Calculated properties

compound, symmetry, case, functional, result
wurtz-stannite MnCu2SiS4, -, -, mBJ, calculated electronic band gap 1.4 eV
HgZnSSe, R3m, -, PBEsol, lowest q = 0 optical phonon frequency ν_opt (minus sign if imaginary) 35.73 1/cm; orientation-averaged phonon thermal conductivity at 300 K 2.983 W/mK; 300 K lattice thermal conductivity (LTC) transverse to the c axis 3.405 W/mK; lattice thermal conductivity in the c direction at 300 K 2.138 W/mK; isotropic average of the lattice thermal conductivity tensor at 300 K in the absence of isotopic disorder 3.019 W/mK
Co2N, Pnnm, +1.6% biaxial strain in the (001) plane, HSE06, calculated electronic band gap 0.0 eV
Au4Sn, I4/m, -, r2SCAN+rVV10, mean density of states in a window of roughly ±0.4 eV centred on E_F 0.302 states/eV per atom